Calculations on the (010) surface of Cd3HgZnTe5 (Cm) (6.8 Å film) with DFT (PBE) yield an electron affinity χ of 3.6 eV. With DFT (PBE), we obtain for Ti6Pt7Al16 (Fm-3m) a unit-cell parameter a of 12.24 Å. Calculations on an ultrathin sheet of r-BN (R3m, No. 160) (2 layers thick) with HSE06@PBE (remark: doubtful) yield an ionization potential (IP) of 6.7 eV. Calculations on a (100) slab of SnSiO4 (approximately 9 Å thick, indexed in the ordered unit cell, with Se on the outermost O sites) with DFT (PBEsol) yield an electron affinity χ of 4.7 eV. With r2SCAN meta-GGA, we obtain for a (110) slab of 3C-AlN (film thickness 12.4 Å) an electron affinity χ of 2.6 eV. Experimentally, AlN (phase not stated) has an electron affinity of 1.9 eV (clean surface, approximate). With DFT (PBE), we obtain for a (110) slab of cubic MgEu (Pm-3m, No. 221) (film thickness 11.3 Å) a maximum local spin moment of 6.684 Bohr magnetons. Calculations on the (100) surface of rutile GeO2 (P42/mnm) (6.6 Å film) with DFT (PBEsol) yield an ionization potential (IP) of 8.5 eV. With HSE06@PBE, we obtain for an ultrathin sheet of trigonal WSSe (P-3m1, No. 164) (4 layers thick) an ionization potential (IP) of 4.7 eV.